Simulation summary

Task: estimate the SCAN result for rhombohedral V₆C₃P in R3, no. 146 (remark: doubtful: it includes the strain energy of another functional's geometry).
Answer: formation energy -0.50 eV per atom

Q: What does OFR2 give for tetragonal ordered Ba₀.₅Sr₀.₅O in P4/mmm, no. 123?
A: The formation energy is -2.69 eV per atom.

Q: What does PET-OMAD-S (machine-learned potential) give for rhombohedral SiSb₂Te₄ in R3̄m, no. 166 (R3̄m site ordering, fraction of unlike pairs = 20%) (remark: doubtful: it includes the strain energy of another functional's geometry)?
A: The formation energy is -0.04 eV per atom.

Q: What does RPA@r2SCAN give for orthorhombic ZnGa₃ in Cmmm, no. 65 (remark: doubtful: it includes the strain energy of another functional's geometry)?
A: The formation energy is 0.08 eV per atom.

Q: What does rev-vdW-DF2 give for CaMgP2Te3Se3 in P1?
A: The formation energy is -0.57 eV per atom.

Q: What does r²SCAN give for LaLuNi4Ga2 in P-6m2?
A: The formation energy is -0.52 eV per atom.

Task: estimate the PBEsol result for rhombohedral TlBiSTe in R3m, no. 160.
Answer: formation energy -0.34 eV per atom

Q: What does r²SCAN give for AuPF6 in Fm-3m?
A: The formation energy is -2.08 eV per atom.

Task: estimate the MACE-MPA-0 (machine-learned potential) result for tetragonal Sc₃HfZn₄ in P4/mmm, no. 123.
Answer: formation energy -0.33 eV per atom

Q: What does PET-OMat-S (machine-learned potential) give for tetragonal Ta₂CoCu in I4/mmm, no. 139?
A: The formation energy is 0.02 eV per atom.

Q: What does SCAN give for tetragonal NbPt₂Al₃ in P4/mmm, no. 123?
A: The formation energy is -0.94 eV per atom.

Q: What does rev-vdW-DF2 give for trigonal HfV₂SSe₅ in P3m1, no. 156?
A: The formation energy is -0.91 eV per atom.

Task: estimate the LDA result for KS in Fm-3m (remark: doubtful: it includes the strain energy of another functional's geometry).
Answer: formation energy -0.35 eV per atom
Measurements on KS (P-62m) find a formation enthalpy of -1.12 eV/atom (298 K).

Q: What does PBEsol give for monoclinic Mn₃Fe₃Pt₂Ni₄ in P2/m, no. 10?
A: The formation energy is -0.05 eV per atom.

Task: estimate the r²SCAN result for orthorhombic In₄Co in Ibam, no. 72.
Answer: formation energy 0.01 eV per atom

Q: What does r²SCAN give for trigonal CsRbPdC₂ in P3m1, no. 156?
A: The formation energy is -0.09 eV per atom.